DFT results

crystal & case & theory & remark & transition level above valence band of amorphous La2O3 (-1/-2) [eV] \\
\hline
O interstitial near the amorphous La₂O₃/amorphous SiO₂ interface & 2.0 Å into the amorphous SiO2 from interface 1, bonded to 1 La + 1 O + 1 Si at charge 0, bonded to 2 Si at charge -2 & r2SCAN & one site in one model; one charge is only metastable; includes a wider rearrangement of the stack; the defect moves or rebonds away from this site; its depth differs with its charge; the same calculation in HSE06 missed its lab check & -0.58 \\